First-principles data

compound  space group  system  functional  remark  result
MoPt2  Immm  (110) surface, 9.0 Å film  hybrid DFT (HSE06)  -  DOS within ~0.2 eV of EF 0.429 states/eV per atom
MoWSeTe3  -  Bi_{Te} (site 1 of 3) in a sheet, 1 in 18  revTPSS  doubtful  WF 5.10 eV
Ni2Co7Hf3  C2/m  Co_{Hf}× (20-fold site), 36-atom cell, from the pure elements  DFT (r2SCAN)  -  formation energy E_f 3.30 eV
HfGeO4  P21212  (001) surface, 11.0 Å film  MS0  -  valence band maximum below the vacuum level 4.44 eV
In2B2As3Sb (0 1 0)  Cm  3.7 Å film  optB88-vdW  -  valence band maximum below the vacuum level 5.08 eV
VSc2O5  I-4  Ta_{V} (4-fold site), 1 in 5  HLE17  -  total spin moment ms of the cell 5.04 Bohr magnetons; highest spin magnetic moment among all atomic sites 1.321 Bohr magnetons
Sr6S5Se  C2/m  (010) surface, 6.4 Å film  hybrid DFT (HSE06)  -  valence band maximum below the vacuum level 4.21 eV
InHg10Ba3  C2/m  Sn_{Hg} (10-fold site), 1 in 20  DFT (PBEsol)  -  substitution energy -0.03 eV